Computed values

Crystal  Case  Functional  Remark  Result
amorphous In-Zn oxide (In:Zn = 5:1)  O atom (bonded to 2 In and 1 Zn; to 2 In and 2 Zn without the defect; 2.58 Å from the defect) at an O vacancy with one H 2.1 Å away (charge -1; as H on metal; the missing O was bonded to 3 In; the metals nearest to the vacant site are In at 1.7 Å, In at 1.8 Å, In at 2.2 Å, In at 3.6 Å and In at 3.9 Å)  HSE06 on r2SCAN geometries  such values missed their lab check; a learned potential made the glass; the structure isn't a minimum in HSE06; metals trap two of the electrons, and in HSE06 such forms are almost never as stable as charge +1  ¹⁷O quadrupole coupling constant (C_Q) 5.48 MHz
amorphous indium gallium zinc oxide with an atomic ratio of In:Ga:Zn = 1:1:2  O atom (bonded to 1 In and 2 Zn; 2.53 Å from the defect) at an O vacancy (charge +2; the missing O was bonded to 2 In and 2 Zn; nearest metals Zn at 2.3 Å, In at 2.3 Å, In at 2.3 Å, Zn at 2.8 Å and Zn at 3.2 Å)  DFT-r2SCAN  such values missed their lab check; a learned potential made the glass  ¹⁷O quadrupole coupling constant (C_Q) -3.92 MHz; EFG asymmetry parameter η 0.40
amorphous indium gallium zinc oxide with an atomic ratio of In:Ga:Zn = 1:1:4  O atom (bonded to 2 In and 2 Zn; 2.49 Å from the defect) at interstitial H (charge -1; as a hydroxyl; nearest metals Zn at 2.5 Å, In at 2.6 Å, Zn at 2.9 Å, In at 2.9 Å and Zn at 3.4 Å)  LAK on r2SCAN geometries  such values missed their lab check; a learned potential made the glass; metals trap two of the electrons, and in HSE06 such forms are almost never as stable as charge +1; includes a lasting rearrangement of the glass  ¹⁷O quadrupole coupling constant (C_Q) -2.43 MHz
amorphous In-Ga-Zn oxide (In:Ga:Zn = 3:1:1)  O atom (bonded to 1 In and 2 Ga; 3.94 Å from the defect) at interstitial H (charge +1; as a hydroxyl; nearest metals Zn at 2.2 Å, In at 2.4 Å, In at 2.6 Å, Ga at 2.6 Å and In at 2.9 Å)  DFT-r2SCAN  such values missed their lab check; a learned potential made the glass  ¹⁷O quadrupole coupling constant (C_Q) 5.68 MHz; EFG asymmetry parameter η 0.40
amorphous Ga-Zn oxide (Ga:Zn = 1:1)  O atom (bonded to 2 Ga and 2 Zn; 2.64 Å from the defect) at an O vacancy holding one H (charge -1; as H on metal; the missing O was bonded to 2 Ga and 1 Zn; nearest metals Ga at 1.8 Å, Ga at 1.8 Å, Zn at 2.4 Å, Zn at 3.0 Å and Zn at 3.3 Å)  LAK on r2SCAN geometries  such values missed their lab check; a learned potential made the glass; metals trap two of the electrons  ¹⁷O quadrupole coupling constant (C_Q) 3.84 MHz
amorphous indium gallium zinc oxide with an atomic ratio of In:Ga:Zn = 5:1:3  O atom (bonded to 2 In and 1 Ga; 3.10 Å from the defect) at an O vacancy holding one H (charge +1; as H on metal; the missing O was bonded to 4 In; nearest metals In at 2.0 Å, In at 2.0 Å, In at 2.3 Å, In at 3.6 Å and In at 3.6 Å)  HSE06 on r2SCAN geometries  such values missed their lab check; a learned potential made the glass  ¹⁷O quadrupole coupling constant (C_Q) 5.80 MHz
amorphous indium gallium zinc oxide with an atomic ratio of In:Ga:Zn = 1:3:6  O atom (bonded to 1 In, 1 Ga and 2 Zn at 1.85 to 2.28 Å), sample 5, generated by quenching, no defect introduced  LAK on r2SCAN geometries  such values missed their lab check; a learned potential made the glass; the sign means little, as η is near 1  ¹⁷O quadrupole coupling constant (C_Q) -2.82 MHz
amorphous indium gallium zinc oxide with an atomic ratio of In:Ga:Zn = 1:3:2  O atom (bonded to 1 In and 2 Ga; 3.67 Å from the defect) at an O vacancy (charge 0; the missing O was bonded to 1 In and 2 Ga; nearest metals Ga at 1.6 Å, Ga at 1.8 Å, In at 2.5 Å, Ga at 3.0 Å and Zn at 3.2 Å)  LAK on r2SCAN geometries  such values missed their lab check; a learned potential made the glass  ¹⁷O quadrupole coupling constant (C_Q) 4.47 MHz
a-GaZnO (Ga:Zn = 1:2)  O atom (bonded to 1 Ga and 3 Zn at 1.86 to 2.12 Å), sample 7, generated by quenching, no defect introduced  LAK on r2SCAN geometries  such values missed their lab check; a learned potential made the glass  ¹⁷O quadrupole coupling constant (C_Q) -2.68 MHz
a-GaZnO (Ga:Zn = 5:1)  O atom (bonded to 3 Ga at 1.82 to 1.93 Å), sample 7, generated by quenching, no defect introduced  LAK on r2SCAN geometries  such values missed their lab check; a learned potential made the glass  ¹⁷O quadrupole coupling constant (C_Q) 5.95 MHz
a-InZnO (In:Zn = 1:2)  O atom (bonded to 3 Zn at 1.87 to 1.91 Å), sample 6, generated by quenching, no defect introduced  LAK on r2SCAN geometries  such values missed their lab check; a learned potential made the glass  ¹⁷O quadrupole coupling constant (C_Q) 4.70 MHz
a-InGaO (In:Ga = 2:1)  O atom (bonded to 3 In and 1 Ga; 3.10 Å from the defect) at interstitial H (charge -1; as a hydroxyl; nearest metals Ga at 2.4 Å, In at 2.5 Å, In at 2.7 Å, In at 2.9 Å and In at 3.0 Å)  DFT-r2SCAN  such values missed their lab check; a learned potential made the glass; the structure isn't a minimum in HSE06; it may ionize in a larger cell; metals trap two of the electrons, and in HSE06 such forms are almost never as stable as charge +1  ¹⁷O quadrupole coupling constant (C_Q) -1.91 MHz; EFG asymmetry parameter η 0.89
a-GaZnO (Ga:Zn = 2:1)  O atom (bonded to 2 Ga and 1 Zn; 3.34 Å from the defect) at an O vacancy with one H 2.5 Å away (charge -1; as H on metal; the missing O was bonded to 2 Ga and 2 Zn; the metals nearest to the vacant site are Zn at 1.6 Å, Ga at 2.1 Å, Ga at 2.2 Å, Zn at 2.4 Å and Ga at 3.6 Å)  HSE06 on r2SCAN geometries  such values missed their lab check; a learned potential made the glass; metals trap two of the electrons  ¹⁷O quadrupole coupling constant (C_Q) 5.72 MHz
a-InGaO (In:Ga = 1:2)  O atom (bonded to 3 In and 1 Ga; to 2 In and 1 Ga without the defect; 3.14 Å from the defect) at interstitial H (charge -1; as a hydroxyl; nearest metals Ga at 2.5 Å, Ga at 2.5 Å, Ga at 2.5 Å, Ga at 2.6 Å and In at 2.8 Å)  DFT-r2SCAN  such values missed their lab check; a learned potential made the glass; metals trap two of the electrons, and in HSE06 such forms are almost never as stable as charge +1; includes a lasting rearrangement of the glass  ¹⁷O quadrupole coupling constant (C_Q) -1.23 MHz; EFG asymmetry parameter η 0.54
amorphous indium gallium zinc oxide with an atomic ratio of In:Ga:Zn = 5:1:6  O atom (bonded to 2 In and 2 Zn at 1.99 to 2.34 Å), sample 6, generated by quenching, no defect introduced  LAK on r2SCAN geometries  such values missed their lab check; a learned potential made the glass  ¹⁷O quadrupole coupling constant (C_Q) -1.93 MHz
a-InZnO (In:Zn = 2:1)  O atom (bonded to 2 In and 2 Zn; 3.55 Å from the defect) at an O vacancy (charge 0; the missing O was bonded to 3 In; nearest metals In at 1.7 Å, In at 2.1 Å, In at 3.4 Å, In at 3.6 Å and In at 3.8 Å)  LAK on r2SCAN geometries  such values missed their lab check; a learned potential made the glass; it may ionize in a larger cell; the sign means little, as η is near 1  ¹⁷O quadrupole coupling constant (C_Q) 3.29 MHz
amorphous indium gallium zinc oxide with an atomic ratio of In:Ga:Zn = 1:2:1  O atom (bonded to 1 In and 2 Ga at 1.82 to 2.26 Å), sample 6, generated by quenching, no defect introduced  LAK on r2SCAN geometries  such values missed their lab check; a learned potential made the glass  ¹⁷O quadrupole coupling constant (C_Q) 4.99 MHz
amorphous indium gallium zinc oxide with an atomic ratio of In:Ga:Zn = 10:1:1  O atom (neighbours In at 2.03 Å (which has 5 O), In at 2.03 Å (6 O), In at 2.12 Å (5 O); 3.04 Å from the defect) at interstitial H (charge -1; as H on metal; nearest metals In at 1.7 Å, Zn at 2.2 Å, Ga at 3.0 Å, In at 3.1 Å and In at 3.5 Å)  HSE06 on r2SCAN geometries  such values missed their lab check; a learned potential made the glass; usually not the lowest form at this charge; includes a lasting rearrangement of the glass  ¹⁷O quadrupole coupling constant (C_Q) 5.20 MHz; EFG asymmetry parameter η 0.22
amorphous In-Ga-Zn oxide (In:Ga:Zn = 2:3:1)  O atom (bonded to 3 Ga at 1.85 to 1.94 Å), defect-free, quenched sample 8  LAK on r2SCAN geometries  such values missed their lab check; a learned potential made the glass  ¹⁷O quadrupole coupling constant (C_Q) 3.84 MHz
amorphous indium gallium zinc oxide with an atomic ratio of In:Ga:Zn = 1:4:1  O atom (bonded to 3 Ga; 3.48 Å from the defect) at an O vacancy holding two H (charge 0; as two H on metals; the missing O was bonded to 2 Ga and 1 Zn; nearest metals Ga at 1.8 Å, Ga at 2.4 Å, Zn at 2.6 Å, Ga at 3.0 Å and Ga at 3.6 Å)  DFT-r2SCAN  such values missed their lab check; a learned potential made the glass; includes a lasting rearrangement of the glass  ¹⁷O quadrupole coupling constant (C_Q) 5.31 MHz; EFG asymmetry parameter η 0.29
a-InGaO (In:Ga = 1:5)  O atom (bonded to 2 In and 2 Ga at 1.87 to 2.43 Å), sample 7, generated by quenching, no defect introduced  r2SCAN with semicore states  such values missed their lab check; a learned potential made the glass  ¹⁷O quadrupole coupling constant (C_Q) 2.29 MHz
amorphous indium gallium zinc oxide with an atomic ratio of In:Ga:Zn = 2:1:2  O atom (bonded to 1 Ga and 3 Zn; 3.65 Å from the defect) at interstitial H (charge -1; as H on metal; nearest metals Zn at 1.6 Å, Ga at 1.8 Å, In at 2.8 Å, In at 3.1 Å and In at 3.3 Å)  DFT-r2SCAN  such values missed their lab check; a learned potential made the glass; usually not the lowest form at this charge; the sign means little, as η is near 1  ¹⁷O quadrupole coupling constant (C_Q) 2.61 MHz; EFG asymmetry parameter η 0.99
a-GaZnO (Ga:Zn = 1:5)  O atom (bonded to 4 Zn; 3.82 Å from the defect) at interstitial H (charge -1; as a hydroxyl; nearest metals Zn at 2.2 Å, Zn at 2.4 Å, Zn at 2.4 Å, Zn at 2.4 Å and Zn at 2.8 Å)  DFT-r2SCAN  such values missed their lab check; a learned potential made the glass; it may ionize in a larger cell; metals trap two of the electrons, and in HSE06 such forms are almost never as stable as charge +1; includes a lasting rearrangement of the glass; the sign means little, as η is near 1  ¹⁷O quadrupole coupling constant (C_Q) 1.82 MHz; EFG asymmetry parameter η 0.94
a-InZnO (In:Zn = 1:3)  O atom (bonded to 2 In and 2 Zn at 1.96 to 2.20 Å), sample 5, generated by quenching, no defect introduced  LAK on r2SCAN geometries  such values missed their lab check; a learned potential made the glass; the sign means little, as η is near 1  ¹⁷O quadrupole coupling constant (C_Q) 2.27 MHz
amorphous In-Zn oxide (In:Zn = 1:5)  O atom (bonded to 1 In and 3 Zn; 3.42 Å from the defect) at an O vacancy (charge +2; the missing O was bonded to 1 In and 3 Zn; nearest metals Zn at 2.0 Å, Zn at 2.2 Å, Zn at 2.5 Å, In at 2.6 Å and In at 3.3 Å)  DFT-r2SCAN  such values missed their lab check; a learned potential made the glass  ¹⁷O quadrupole coupling constant (C_Q) 2.82 MHz; EFG asymmetry parameter η 0.22
amorphous indium gallium zinc oxide with an atomic ratio of In:Ga:Zn = 4:1:1  O atom (bonded to 3 In; 3.13 Å from the defect) at interstitial H (charge -1; as H on metal; nearest metals Zn at 1.7 Å, In at 1.9 Å, In at 3.1 Å, Zn at 3.2 Å and In at 3.2 Å)  HSE06 on r2SCAN geometries  such values missed their lab check; a learned potential made the glass; usually not the lowest form at this charge  ¹⁷O quadrupole coupling constant (C_Q) 5.82 MHz
amorphous indium gallium zinc oxide with an atomic ratio of In:Ga:Zn = 2:1:3  O atom (bonded to 1 Ga and 3 Zn; to 4 Zn without the defect; 1.74 Å from the defect) at an O vacancy (charge +2; the missing O was bonded to 2 Ga and 1 Zn; nearest metals Ga at 1.4 Å, Zn at 2.2 Å, Ga at 2.5 Å, Zn at 2.7 Å and Zn at 2.8 Å)  LAK on r2SCAN geometries  such values missed their lab check; a learned potential made the glass; includes a lasting rearrangement of the glass  ¹⁷O quadrupole coupling constant (C_Q) 4.51 MHz